Within r²SCAN, AlGaLa$_{2}$Pt$_{4}$ [P$\bar{3}$m1, trigonal] is found to have a DOS(E$_{F}$) (with SOC) of 0.43 per eV per atom.

YbSbI6 [#5] was studied in r2SCAN+rVV10, where its DOS(E$_{F}$) (with SOC) equals 1.05 per eV per atom.

CuHfNbSi$_{2}$ [C2/m, monoclinic] was studied in r²SCAN, where its DOS(E$_{F}$) (with SOC) equals 0.16 per eV per atom and its E$_{coh}$ (SOC) equals 5.76 eV per atom.

GaPtZn [P4/nmm, tetragonal] was studied in r²SCAN, where its DOS(E$_{F}$) (with SOC) equals 0.38 per eV per atom.

Within r2SCAN+rVV10, Ba$_{4}$NTe$_{2}$ [I4/mmm, tetragonal] is found to have a DOS(E$_{F}$) (with SOC) of 0.50 per eV per atom.

AlPd$_{6}$Pt$_{2}$ [C2/m, monoclinic] was studied in r²SCAN, where its DOS(E$_{F}$) (with SOC) equals 1.10 per eV per atom.

AuCr$_{2}$MnN [Pmm2, orthorhombic] was studied in r²SCAN, where its DOS(E$_{F}$) (with SOC) equals 0.26 per eV per atom.

La2TaPt4Ge3 [P-4m2] was studied in r²SCAN, where its DOS(E$_{F}$) (with SOC) equals 0.71 per eV per atom.

Within r²SCAN, AuPd$_{4}$Sc [Cmmm, orthorhombic] is found to have a DOS(E$_{F}$) (with SOC) of 0.29 per eV per atom.

Within r²SCAN, Ir$_{6}$MgSc$_{5}$ [Immm, orthorhombic] is found to have a DOS(E$_{F}$) (with SOC) of 0.26 per eV per atom and an E$_{coh}$ (SOC) of 6.01 eV per atom.

B$_{2}$BaPt$_{7}$Sr$_{2}$ [R$\bar{3}$m, rhombohedral] was studied in r²SCAN, where its DOS(E$_{F}$) (with SOC) equals 0.22 per eV per atom.

Within r²SCAN, BiIrSb [P2$_{1}$/c, monoclinic] is found to have a DOS(E$_{F}$) (with SOC) of 0.16 per eV per atom.

Within r²SCAN, O$_{8}$PaPb$_{2}$Zr [Cmmm, orthorhombic] is found to have a DOS(E$_{F}$) (with SOC) of 0.18 per eV per atom.

Within r2SCAN+rVV10, Sr2Sc3Bi4 [P21/c] is found to have a DOS(E$_{F}$) (with SOC) of 0.47 per eV per atom.

Within r2SCAN+rVV10, NiBi3 [Pnma] is found to have a DOS(E$_{F}$) (with SOC) of 0.46 per eV per atom.

Ca4PtGa3 [Pmm2] was studied in r²SCAN, where its DOS(E$_{F}$) (with SOC) equals 0.58 per eV per atom.

AuGePd$_{2}$Sr [P4/nmm, tetragonal] was studied in r²SCAN, where its DOS(E$_{F}$) (with SOC) equals 0.39 per eV per atom.

Within r²SCAN, As$_{2}$CaHfPt$_{2}$ [P6$_{3}$/mmc, hexagonal] is found to have a DOS(E$_{F}$) (with SOC) of 0.41 per eV per atom.

Within r²SCAN, BaZn2Sn2 [P4/nmm] is found to have a DOS(E$_{F}$) (with SOC) of 0.25 per eV per atom.

Within r²SCAN, Fe$_{4}$IrNi [P2$_{1}$/m, monoclinic] is found to have a DOS(E$_{F}$) (with SOC) of 0.68 per eV per atom and an E$_{coh}$ (SOC) of 4.95 eV per atom.

BaBiSn$_{4}$ [Immm, orthorhombic] was studied in r²SCAN, where its DOS(E$_{F}$) (with SOC) equals 0.52 per eV per atom.

Au$_{2}$Dy$_{2}$In [P4/mbm, tetragonal] was studied in r²SCAN, where its DOS(E$_{F}$) (with SOC) equals 0.64 per eV per atom.

Within r²SCAN, Ni$_{4}$Sn$_{2}$Y [I4/mcm, tetragonal] is found to have a DOS(E$_{F}$) (with SOC) of 0.59 per eV per atom.

Pd9Zn2Sb [P4/mmm] was studied in r²SCAN, where its DOS(E$_{F}$) (with SOC) equals 0.82 per eV per atom.